DFT results

Crystal & Space group & Method & Energy above hull [meV/atom] & Cohesive energy [eV/atom] & Density [g/cm³] & Formation energy with spin-orbit coupling [eV/atom] \\
\hline
KIn$_2$I$_3$ & I4/mmm & r2SCAN+rVV10 & 44 & 2.63 & 4.33 & -0.852 \\
RbGdTe$_2$ & R$\bar{3}$m & r2SCAN+rVV10 & 0.0 & 4.17 & 5.53 & -1.627 \\